Calculated properties

With r2SCAN shifted to the HSE06 gap, we obtain for CsNpO₄ in P4/mmm an ordinary refractive index at 589 nm of 2.37 and a refractive index nc at 589 nm of 2.05.